Computed values

BaCa2S4Sr (Cmmm, no. 65) was studied in DFT (PBEsol), where its calculated E_g equals 2.09 eV.
VZn3 (P6_3/mmc, no. 194) was studied in PET-OMat-S (machine-learned potential), where its ΔE_f equals 0.02 eV per atom.
CoCu2In2 (P3m1) (at 8 GPa) was studied in PBEsol+SOC, where its average DOS within approximately ±0.2 eV of the Fermi level equals 0.692 states/eV per atom.
Within r²SCAN-L, cubic BaFeO3 (Pm-3m, no. 221) (-1.2% biaxial strain in the (111) plane) is found to have a calculated E_g of 0.00 eV.